[r2SCAN meta-GGA] CaMg2AsSb (space group P3m1), (11-20) surface, 13.5 Å film: ionisation energy = 4.51 eV
[r²SCAN+D3(BJ)] Mo2W2SSe7 (space group P3m1): unit cell dimension a = 3.284 Å, c = 25.90 Å